Calculated properties

Within PBE0@PBE, a (001) slab of rock salt KCl (18.7 Å thick film) is found to have a computed minimum direct band gap of 7.061 eV. As measured, bulk KCl (Fm-3m) has a band gap of 8.7 eV (single crystal, direct).